* IrTiSi2(1 0 0) surface in Pmn21, 7.8 Å film: r2SCAN meta-GGA (remark: doubtful: it includes the strain energy of another functional's geometry) E_surf 1.38 J m⁻²